First-principles data

NaAg<sub>2</sub>LuF<sub>8</sub> in I422 by r²SCAN shifted to the HSE06 gap => photon energy at which the direct absorption coefficient reaches 1 μm⁻¹ 3.20 eV, computed optical absorption onset relative to E<sub>g</sub> 0.01 eV, photon energy at which the direct absorption coefficient reaches 10 μm⁻¹ 3.20 eV, α<sub>dir</sub>(589 nm) 0.00 per μm, theoretical maximum power conversion efficiency of a 0.5 μm thick solar cell from direct absorption 1.4 %
alpha-CsReO4 in I41/amd by r²SCAN => ΔE<sub>hull</sub> 10 meV per atom, E<sub>coh</sub> 5.31 eV per atom, density ρ 4.94 g cm⁻³, E<sub>form</sub> (SOC) -2.035 eV per atom; vs experiment: CsReO4 (Pnma): formation enthalpy = -1076 kJ/mol (298 K); CsReO4 (orthorhombic H0_4, Pnma): density = 4.99 g/cm³